Computed values

formula & system & method & remark & ω$_{max}$(Γ) [cm-1] \\
\hline
WSSe & nanosheet, under an in-plane biaxial strain of +2.4% & PBEsol & without LO-TO splitting & 409 \\